| compound | symmetry | case | method | energy gain upon relaxation [eV] | average bond distance d_avg within the island [Å] | average height above the clean terrace [Å] |
|---|---|---|---|---|---|---|
| Ir | #225 | triangle-shaped iridium nanoisland containing 10 atoms on the (111) terrace, unreconstructed, one layer high on the crystal's own sites, 6×6 cell, bounded by B steps (triangular microfacets) | PBEsol | 1.70 | 2.604 | 2.13 |